DFT results

| crystal | system | functional | result |
|---|---|---|---|
| gaseous AsEt2⁺ | singlet, cation of: diethylarsenic | ωB97X-D3(BJ) | shortest centre–ligand As–C bond distance 1.910 Å; longest center-to-ligand As–C distance 1.930 Å; θ(C–As–C) 100 deg |
| gaseous As(tBu)⁺ | doublet, rearranged, cation of: (tert-butyl)arsenic | ωB97X-D3(BJ) | minimum interatomic separation between As and C 1.926 Å |